DFT results

1. AlCdSbTe [R3m]: HSE computed band gap 1.58 eV
2. InK2Sb2Tl [Cm], using the K2AlInSb2 cell parameters: LAK computed band gap 0.45 eV
3. 4H-CSi [P63mc], applied [1-100]–[11-20] shear of +3%: MS2 computed band gap 2.30 eV; vs experiment: unstrained CSi (4H, P63mc): band gap 3.25 eV (300 K)
4. AlInPSb [P3m1], using the InGaPSb cell parameters: GW (G0W0@HSE06) computed band gap 1.00 eV
5. C4CoHgN4Se4 [I-4]: HISS computed band gap 3.65 eV
6. C6H4S4 [P21/c]: M08-HX computed band gap 4.67 eV
7. Ga5Ir2 [C2/c]: HSE03 computed band gap 0.00 eV
8. AgInMgTe3 [Cm]: evGW0@PBEsol computed band gap 1.22 eV
9. Hg5MgS2Te4 [P3m1], biaxially strained by -1.2% in the (0001) plane: HSE computed band gap 0.00 eV
10. Zr4N2O5 [I4cm], -2% biaxial strain in the (110) plane: HSE computed band gap 3.56 eV
11. Bi3NbO7 [C2221], biaxially strained by +1.6% in the (010) plane: GW (G0W0@r²SCAN) computed band gap 2.92 eV
12. Cs3Se4Ta [I-42m], pressurized to 1.5 GPa: DD-RSH-CAM computed band gap 4.26 eV
13. O6SiSnZn2 [R3], using the Zn2SnGeO6 cell parameters: TASK computed band gap 3.16 eV
14. Nb2Mn3Al [P4/mmm]: r²SCAN-L computed band gap 0.00 eV
15. Cd5Mg2STe6 [Cm]: HSE computed band gap 1.76 eV
16. γ-SeO2 [Pmc21], +5.4% shear strain between [001] and [100]: r²SCAN computed band gap 4.02 eV
17. OSn [Pmn21], biaxially strained by -1% in the (100) plane: rev-vdW-DF2 computed band gap 1.38 eV; vs experiment: unstrained OSn (P4/nmm): band gap 0.7 eV (indirect, approximate)
18. GeSi2 [P-3m1], biaxially strained by +2.4% in the (0001) plane: HSE computed band gap 0.75 eV
19. I6K2Sn [Fm-3m]: HSE computed band gap 0.77 eV
20. CdHgSSe [P3m1], -2.4% equibiaxial strain in (0001), other strain components zero: r²SCAN computed band gap 0.27 eV
21. NiPdV6 [Pm-3]: r²SCAN computed band gap 0.00 eV
22. CsAcSe2 [P63/mmc], on the lattice of CsAcTe2: DFT-LDA computed band gap 1.91 eV
23. USbBi [P4/nmm], +1.2% biaxial strain in the (001) plane: HSE computed band gap 0.00 eV
24. Ga2La3Rh2Zn [Cm]: HSE12s computed band gap 0.00 eV